First-principles data

We ran DFT (PBEsol) on NaPCO in R$\bar{3}$ and found that its lowest optical-branch frequency at the BZ center (negative for an imaginary mode) is 54.10 cm⁻¹, its mean electronic dielectric constant ε$_{∞}$ is 2.913, its isotropically averaged refractive index n(λ → ∞) is 1.707 and its refractive index difference n$_{e}$ − n$_{o}$ is -0.001.
When ZrTiPd in Cmcm is calculated with DFT (PBEsol), the incompressibility is 142 GPa.
We ran SevenNet-l3i5 (machine-learned potential) on YAuSi in P$\bar{6}$m2 and found that its incompressibility is 87 GPa.
We ran DFT (PBEsol) on K4SiGeAs4 in I222 and found that its m$_{h}$* (harmonic average over directions) is 0.868 m_0, its polycrystalline shear modulus in the Voigt-Reuss-Hill approximation is 10.44 GPa, its Hill Young's modulus E$_{H}$ is 27.11 GPa, its maximum zone-centre phonon frequency ω$_{max}$ of the modelled cell is 375.4 cm⁻¹, its enthalpy of mixing ΔH$_{mix}$ from the Ibam end members K$_{2}$SiAs$_{2}$ and K$_{2}$GeAs$_{2}$ is 0.998 meV/atom and its VRH Poisson's ratio is 0.298.